[DFT (PBEsol)] cubic Ag₃V (Pm-3m, cubic): volume = 16.5 Å³/atom
[HSE06+D3] triclinic C₈H₆N₂O₂S₄ (P-1, triclinic), at 1.5 GPa: calculated band gap = 1.75 eV
[r2SCAN meta-GGA] Ga5N2P2As (C2221): density = 5.123 g/cm³, mean distance to the nearest neighbour = 2.186 Å, lattice constant a = 5.165 Å, lattice constant b = 24.95 Å, lattice constant c = 5.166 Å
[DFT (PBEsol)] rhombohedral Ga₂In₂AsSb₃ (R-3m, rhombohedral), on the lattice of In2Ga2PSb3 (remark: doubtful): density of states within about 0.2 eV of the Fermi level = 0.512 states/eV per atom